Calculated properties

amorphous Si3N4 with 4.3 F and 4.3 NH per nm², F atom (bonded to Si of the surface) of reacted WF6 (split into F5W (on N) and F (on Si)), coverage 0.86 per nm²; r2SCAN ΔSCF on r2SCAN+rVV10 geometries (remark: its lab check passed, but had no case like this; one small patch, and a learned potential made the glass; the surface is metastable, as it has a lower form; other products may be lower); BE(F 1s) relative to E_vac of the surface prior to adsorption (single-line experimental calibration): 691.19 eV